1. clean (110) surface of InP, surface In atom (bonded to 3 P, and to O of the adsorbate; 0.4 Å below the adsorbate-free surface's top heavy atom) beside reacted H2O2 (split into O (on P) and H2O (on In)), adsorbate coverage of 0.68 per nm²: r²SCAN+rVV10 (remark: other products may be lower) length of the shortest indium–phosphorus bond 2.53 Å, length of the longest indium–phosphorus bond 2.55 Å, In(surface)-O(adsorbate) bond distance 2.25 Å